{"formula": "Al3P2As", "sg": "P3m1", "case": "Te replacing As, 1 in every 4 substituted", "xc": "PBE", "substitution energy [eV]": 1.22}
{"formula": "NbSeBr(001) surface", "sg": "F-43m", "case": "slab thickness = 10.3 Å", "xc": "PBEsol", "mean nearest-neighbour distance [Å]": 2.571, "distance between the top and bottom atomic planes of the slab [Å]": 8.139, "separation of the closest pair of atoms [Å]": 2.432}